Simulation summary

We ran PBE+D3(BJ) on a beta-silicon nitride(0001) slab (film 4.4 angstroms in thickness) and found that its VBM depth below vacuum is 5.8 eV.
When the (0001) surface of ReFe3 (space group P63/mmc) (10.0 Å film) is calculated with PBEsol (remark: doubtful), the specific surface energy is 3.4 J m⁻².
We ran SevenNet-0+D3(BJ) (machine-learned potential) on ordered HfSn0.5Si0.5O4 (space group #119) and found that its shear modulus (VRH average) is 65.36 GPa, its Young's modulus (Voigt–Reuss–Hill average) is 176.8 GPa, its c11 is 331.5 GPa, its c12 is 116.0 GPa, its c13 is 126.7 GPa and its c33 is 409.2 GPa.
When a neutral Ti monovacancy (VTi) in Ru2NbTi (space group #225) (32-atom supercell, elemental reference states) is calculated with PW91 (remark: doubtful: it includes the strain energy of another functional's geometry), the ΔEf is 1.6 eV.
When AlIn3P2AsSb (space group Pm) is calculated with revTPSS, the formation energy per atom is -0.1 eV per atom.
When Cu6SnSi (space group Pmm2) is calculated with PBE, the DOS near EF (about ±0.4 eV) is 0.255 states/eV per atom.
When an Al2Ni3Be(010) slab (space group #65) (film 6.0 angstroms in thickness) is calculated with MACE-MPA-0 (machine-learned potential), the specific surface energy is 1.5 J m⁻².
When the (11-20) surface of breithauptite (NiSb) (space group P63/mmc) (7.8 Å film) is calculated with PBE, the specific surface energy is 1.0 J m⁻².